Simulation summary

According to SCAN, ordered Ba₀.₅Sr₀.₅Zr₀.₅Ti₀.₅O₃ (space group F4̄3m, #216) (remark: doubtful: it includes the strain energy of another functional's geometry) has an alloy formation enthalpy from the Fm3̄m parent compounds Ba₂ZrTiO₆ and Sr₂ZrTiO₆ of 5.701 meV per atom.